Computed values

We ran the RPA on formation and cohesion (on PBEsol's orbitals) on Ga1 Li2 Pd1 in F-43m and found that its cohesive energy in the random-phase approximation is 2.81 eV atom⁻¹ and its RPA formation energy is -0.53 eV atom⁻¹.

When B1 Sn1 Ti2 in R-3m is calculated with the RPA on formation and cohesion (on PBEsol's orbitals), the cohesive energy in the random-phase approximation is 4.91 eV atom⁻¹.

When Ag1 Bi1 Ca1 in P6_3mc is calculated with the RPA on formation and cohesion (on PBEsol's orbitals), the cohesive energy in the random-phase approximation is 2.85 eV atom⁻¹ and the RPA formation energy is -0.61 eV atom⁻¹.

When Cu1 Sc1 Si1 in P-62m is calculated with the RPA on formation and cohesion (on PBEsol's orbitals), the cohesive energy in the random-phase approximation is 4.39 eV atom⁻¹ and the RPA formation energy is -0.66 eV atom⁻¹.

When O4 Sr2 Zr1 in Cmce is calculated with the RPA on formation and cohesion (on PBEsol's orbitals), the cohesive energy in the random-phase approximation is 6.01 eV atom⁻¹.

We ran the RPA on formation and cohesion (on PBEsol's orbitals) on K2NiF4-type Sr2TiO4 and found that its cohesive energy in the random-phase approximation is 5.70 eV atom⁻¹.

We ran the RPA on formation and cohesion (on PBEsol's orbitals) on LiMgGa2 in I4/mmm and found that its cohesive energy in the random-phase approximation is 2.26 eV atom⁻¹ and its RPA formation energy is -0.23 eV atom⁻¹.

We ran the RPA on formation and cohesion (on PBEsol's orbitals) on Co1 Li2 Si3 in P6_3/mmc and found that its cohesive energy in the random-phase approximation is 3.65 eV atom⁻¹.

We ran the RPA on formation and cohesion (on PBEsol's orbitals) on Heusler Pd2ZrAl in Fm-3m and found that its cohesive energy in the random-phase approximation is 4.91 eV atom⁻¹.

When Ba2 O8 Sr1 V2 in R3m is calculated with the RPA on formation and cohesion (on PBEsol's orbitals), the cohesive energy in the random-phase approximation is 5.64 eV atom⁻¹ and the RPA formation energy is -3.00 eV atom⁻¹.

We ran the RPA on formation and cohesion (on PBEsol's orbitals) on Sn3S13 in Cm and found that its cohesive energy in the random-phase approximation is 3.01 eV atom⁻¹.

We ran the RPA on formation and cohesion (on PBEsol's orbitals) on ScZn3 in P63/mmc and found that its cohesive energy in the random-phase approximation is 2.03 eV atom⁻¹ and its RPA formation energy is -0.31 eV atom⁻¹.

We ran the RPA on formation and cohesion (on PBEsol's orbitals) on Co1 Mg1 Si1 in P4/nmm and found that its cohesive energy in the random-phase approximation is 3.67 eV atom⁻¹.

When h-TiAl2 is calculated with the RPA on formation and cohesion (on PBEsol's orbitals), the cohesive energy in the random-phase approximation is 4.02 eV atom⁻¹.

We ran the RPA on formation and cohesion (on PBEsol's orbitals) on NaCl-type HgTe and found that its cohesive energy in the random-phase approximation is 1.27 eV atom⁻¹ and its RPA formation energy is -0.04 eV atom⁻¹. As measured, HgTe (F-43m) has a cohesive energy of 1.64 eV per atom. As measured, HgTe (cubic, F-43m) has a formation enthalpy of -32.2 kJ/mol, or -0.167 eV/atom (298 K).

When Li2PdGe2 in I41/amd is calculated with the RPA on formation and cohesion (on PBEsol's orbitals), the cohesive energy in the random-phase approximation is 3.17 eV atom⁻¹ and the RPA formation energy is -0.41 eV atom⁻¹.